compound  symmetry  case  theory  remark  substitution energy E_sub [eV]
trigonal SrBi2O6  P-31m  substitutional titanium on the bismuth site, site fraction 1/6  MACE-MPA-0 (machine-learned potential)  -  -5.41
rhombohedral Si7CGe6  R3  substitutional gallium on the silicon site (site 3 of 3), site fraction 1/14  AM05  doubtful: it includes the strain energy of another functional's geometry  0.47
tetragonal MnFe3N4  I-42m  substitutional copper on the manganese site, site fraction 1/4  r2SCAN+rVV10  -  1.38
cubic CoGaSn  F-43m  substitutional copper on the gallium site, site fraction 1/8  PET-OMat-S (machine-learned potential)  -  0.63
beta-MoGe2  -  substitutional niobium on the germanium site, site fraction 1/18  PBEsol  -  1.47
Zr2TiNb2N5  I4mm  Se substituting for N (next to 2 Nb and 4 Zr), 1 in 25  GAM  doubtful: it includes the strain energy of another functional's geometry  4.24
tetragonal BeSe  P4/nmm  substitutional iodine on the selenium site, site fraction 1/16  LDA  doubtful: it includes the strain energy of another functional's geometry  2.39
LaBr2  -  substitutional chlorine on the bromine site in a sheet, site fraction 1/24  SevenNet-0 (machine-learned potential)  -  -0.37
MgCuIn4  I4/mcm  Li substituting for Mg, 1 in 4  PBEsol  -  -0.44
rhombohedral Ca3MoO6  R-3  substitutional vanadium on the molybdenum site (site 2 of 2), site fraction 1/4  vdW-DF2  doubtful: it includes the strain energy of another functional's geometry  1.06
α-NiMoO4  C2/m  substitutional hydrogen on the oxygen site (site 5 of 5), site fraction 1/16  r2SCAN+rVV10  -  3.80
trigonal Ba3LaTa2O9  P-3m1  substitutional antimony on the tantalum site, site fraction 1/6  r2SCAN-L  doubtful: it includes the strain energy of another functional's geometry  2.87